Simulation summary

Compound; Case; Theory; Remark; C_Q(¹¹⁵In) [MHz]
amorphous InGaZnO4; In atom (bonded to 6 O at 2.05 to 2.28 Å), defect-free, quenched sample 6; HSE06 on r2SCAN geometries; "such values missed their lab check, which had only other elements; a learned potential made the glass"; 212